crystal, symmetry, theory, remark, result
BaLaAlO4, P212121, r2SCAN, signs depend on the cell's orientation, ions' part of the Pockels coefficient (r63) 0.76 pm/V; ions' part of the Pockels coefficient (r52) 0.69 pm/V; ions' part of the Pockels coefficient (r41) 0.52 pm/V
YAsS3, Ama2, r2SCAN and r2SCAN+rVV10, signs depend on the cell's orientation, ions' part of the Pockels coefficient (r42) 6.02 pm/V; ions' part of the Pockels coefficient (r23) 5.93 pm/V; ions' part of the Pockels coefficient (r33) 5.49 pm/V; ions' part of the Pockels coefficient (r51) -0.15 pm/V; ions' part of the Pockels coefficient (r13) -0.29 pm/V
Ca2ZnSi2O7, P-421m, r2SCAN, signs depend on the cell's orientation, ions' part of the Pockels coefficient (r41) 0.52 pm/V; ions' part of the Pockels coefficient (r63) 0.13 pm/V
AgZn2GaTe4, I-42m, r2SCAN and r2SCAN+rVV10, signs depend on the cell's orientation, ions' part of the Pockels coefficient (r41) 0.20 pm/V; ions' part of the Pockels coefficient (r63) 0.09 pm/V
Ga2Se3, I41md, r2SCAN and r2SCAN+rVV10, signs depend on the cell's orientation, ions' part of the Pockels coefficient (r33) -0.24 pm/V; ions' part of the Pockels coefficient (r13) -0.10 pm/V; ions' part of the Pockels coefficient (r51) -0.64 pm/V
ordered Mg0.5Zn0.5S, P-4m2, r2SCAN, signs depend on the cell's orientation, ions' part of the Pockels coefficient (r13) 0.15 pm/V; ions' part of the Pockels coefficient (r51) -0.11 pm/V
Y2Cu2O2SeS, P4mm, r2SCAN, signs depend on the cell's orientation, ions' part of the Pockels coefficient (r51) 0.86 pm/V; ions' part of the Pockels coefficient (r33) 0.75 pm/V; ions' part of the Pockels coefficient (r13) 0.18 pm/V
MgCdZn2O4, I-42m, r2SCAN, signs depend on the cell's orientation, ions' part of the Pockels coefficient (r41) 0.16 pm/V; ions' part of the Pockels coefficient (r63) 0.05 pm/V
Zn2Sc2O5, R3m, r2SCAN, signs depend on the cell's orientation, ions' part of the Pockels coefficient (r22) 0.41 pm/V; ions' part of the Pockels coefficient (r33) 0.30 pm/V; ions' part of the Pockels coefficient (r51) -0.10 pm/V; ions' part of the Pockels coefficient (r13) -0.08 pm/V
ZnBeSe2, I-42d, r2SCAN, signs depend on the cell's orientation, ions' part of the Pockels coefficient (r63) 0.00 pm/V; ions' part of the Pockels coefficient (r41) 0.26 pm/V
NaY3SiS7, P63, r2SCAN, signs depend on the cell's orientation, ions' part of the Pockels coefficient (r13) 1.99 pm/V; ions' part of the Pockels coefficient (r33) -0.98 pm/V; ions' part of the Pockels coefficient (r51) 0.33 pm/V; ions' part of the Pockels coefficient (r41) -0.17 pm/V
SrMgSi2P4, I-4, r2SCAN, signs depend on the cell's orientation, ions' part of the Pockels coefficient (r51) 0.08 pm/V; ions' part of the Pockels coefficient (r63) -0.60 pm/V; ions' part of the Pockels coefficient (r13) -0.40 pm/V; ions' part of the Pockels coefficient (r41) 0.55 pm/V
CaAg2SiS4, I222, r2SCAN, signs depend on the cell's orientation, ions' part of the Pockels coefficient (r63) 2.08 pm/V; ions' part of the Pockels coefficient (r41) 1.37 pm/V; ions' part of the Pockels coefficient (r52) 0.79 pm/V
Bi4V2O11, Cm, r2SCAN, signs depend on the cell's orientation, ions' part of the Pockels coefficient (r11) -8.59 pm/V; ions' part of the Pockels coefficient (r62) -6.37 pm/V; ions' part of the Pockels coefficient (r33) 5.77 pm/V; ions' part of the Pockels coefficient (r21) -5.28 pm/V; ions' part of the Pockels coefficient (r42) 4.68 pm/V; ions' part of the Pockels coefficient (r31) -2.42 pm/V
Li2In2SiS6, Cc, r2SCAN, signs depend on the cell's orientation, ions' part of the Pockels coefficient (r11) -0.59 pm/V; ions' part of the Pockels coefficient (r53) 0.31 pm/V; ions' part of the Pockels coefficient (r31) 0.37 pm/V; ions' part of the Pockels coefficient (r33) -0.16 pm/V; ions' part of the Pockels coefficient (r51) -0.34 pm/V; ions' part of the Pockels coefficient (r42) -0.09 pm/V
CaAu2F8, I422, r2SCAN, signs depend on the cell's orientation, ions' part of the Pockels coefficient (r41) -0.73 pm/V
Mg2VN3, Cmc21, r2SCAN, signs depend on the cell's orientation, ions' part of the Pockels coefficient (r33) 0.96 pm/V; ions' part of the Pockels coefficient (r23) -1.16 pm/V; ions' part of the Pockels coefficient (r42) -0.63 pm/V; ions' part of the Pockels coefficient (r13) 0.10 pm/V; ions' part of the Pockels coefficient (r51) 0.20 pm/V
half-Heusler YNiBi, F-43m, r2SCAN, signs depend on the cell's orientation, ions' part of the Pockels coefficient (r41) -0.75 pm/V
Na2MgGeO4, Pc, r2SCAN, signs depend on the cell's orientation, ions' part of the Pockels coefficient (r11) -0.96 pm/V; ions' part of the Pockels coefficient (r31) 0.55 pm/V; ions' part of the Pockels coefficient (r53) 0.45 pm/V; ions' part of the Pockels coefficient (r62) 0.40 pm/V; ions' part of the Pockels coefficient (r21) 0.39 pm/V; ions' part of the Pockels coefficient (r51) 0.13 pm/V
SrLaSbTe, R3m, r2SCAN and r2SCAN+rVV10, signs depend on the cell's orientation, ions' part of the Pockels coefficient (r33) -1.33 pm/V; ions' part of the Pockels coefficient (r13) -2.02 pm/V; ions' part of the Pockels coefficient (r51) -1.26 pm/V; ions' part of the Pockels coefficient (r22) 0.32 pm/V
Cd5(BO3)3Cl, Cm, r2SCAN, signs depend on the cell's orientation, ions' part of the Pockels coefficient (r13) 2.16 pm/V; ions' part of the Pockels coefficient (r11) 1.78 pm/V; ions' part of the Pockels coefficient (r62) 2.71 pm/V; ions' part of the Pockels coefficient (r33) 0.90 pm/V; ions' part of the Pockels coefficient (r31) 0.49 pm/V; ions' part of the Pockels coefficient (r23) 1.29 pm/V
MgGaAlSe4, I-4, r2SCAN and r2SCAN+rVV10, signs depend on the cell's orientation, ions' part of the Pockels coefficient (r41) -0.37 pm/V; ions' part of the Pockels coefficient (r63) 0.21 pm/V; ions' part of the Pockels coefficient (r13) 0.14 pm/V; ions' part of the Pockels coefficient (r51) -0.08 pm/V
Ag2CdSiSeS3, Cm, r2SCAN, signs depend on the cell's orientation, ions' part of the Pockels coefficient (r42) 2.02 pm/V; ions' part of the Pockels coefficient (r51) -1.35 pm/V; ions' part of the Pockels coefficient (r13) -1.09 pm/V; ions' part of the Pockels coefficient (r23) 1.07 pm/V; ions' part of the Pockels coefficient (r11) -0.13 pm/V; ions' part of the Pockels coefficient (r31) 0.14 pm/V
LiB6C, Amm2, r2SCAN, signs depend on the cell's orientation, ions' part of the Pockels coefficient (r42) -0.11 pm/V; ions' part of the Pockels coefficient (r23) -0.09 pm/V; ions' part of the Pockels coefficient (r33) 0.16 pm/V; ions' part of the Pockels coefficient (r13) 0.12 pm/V; ions' part of the Pockels coefficient (r51) 0.13 pm/V
SrCaAuSb, F-43m, r2SCAN and r2SCAN+rVV10, signs depend on the cell's orientation, ions' part of the Pockels coefficient (r41) 0.36 pm/V
ZnTe, P63mc, r2SCAN and r2SCAN+rVV10, signs depend on the cell's orientation, ions' part of the Pockels coefficient (r33) -0.16 pm/V; ions' part of the Pockels coefficient (r13) 0.12 pm/V; ions' part of the Pockels coefficient (r51) 0.10 pm/V
Cd3BeO4, Pmn21, r2SCAN, signs depend on the cell's orientation, ions' part of the Pockels coefficient (r33) 0.12 pm/V; ions' part of the Pockels coefficient (r13) 0.68 pm/V; ions' part of the Pockels coefficient (r51) 0.29 pm/V; ions' part of the Pockels coefficient (r42) 0.60 pm/V; ions' part of the Pockels coefficient (r23) 0.40 pm/V
Al2SnTe, I-42d, r2SCAN and r2SCAN+rVV10, signs depend on the cell's orientation, ions' part of the Pockels coefficient (r63) 0.03 pm/V; ions' part of the Pockels coefficient (r41) -0.20 pm/V
BaAgP3O9, P212121, r2SCAN, signs depend on the cell's orientation, ions' part of the Pockels coefficient (r41) -0.05 pm/V; ions' part of the Pockels coefficient (r52) -0.02 pm/V; ions' part of the Pockels coefficient (r63) 0.04 pm/V
BiTeI, P3m1, r2SCAN and r2SCAN+rVV10, signs depend on the cell's orientation, ions' part of the Pockels coefficient (r51) 6.49 pm/V; ions' part of the Pockels coefficient (r33) -5.79 pm/V; ions' part of the Pockels coefficient (r22) 4.53 pm/V; ions' part of the Pockels coefficient (r13) -0.87 pm/V
Zn3Al2Te6, R3, r2SCAN and r2SCAN+rVV10, signs depend on the cell's orientation, ions' part of the Pockels coefficient (r33) -0.39 pm/V; ions' part of the Pockels coefficient (r51) 0.31 pm/V; ions' part of the Pockels coefficient (r13) 0.18 pm/V; ions' part of the Pockels coefficient (r11) 0.18 pm/V; ions' part of the Pockels coefficient (r41) 0.15 pm/V; ions' part of the Pockels coefficient (r22) -0.06 pm/V
Y3AlO6, Cmc21, r2SCAN, signs depend on the cell's orientation, ions' part of the Pockels coefficient (r23) -0.93 pm/V; ions' part of the Pockels coefficient (r33) 0.59 pm/V; ions' part of the Pockels coefficient (r51) -0.63 pm/V; ions' part of the Pockels coefficient (r13) -0.41 pm/V; ions' part of the Pockels coefficient (r42) -0.19 pm/V